## amorphous Ta3N5, one N2 molecule
rev-vdW-DF2 on r2SCAN+rVV10 geometries results
remark: not checked against measurements; a learned potential made the glass; for the intact gas, which may also react with the glass
ΔE_sol (free gas → lowest-energy site, negative if exothermic, median over 5 cells): 1.26 eV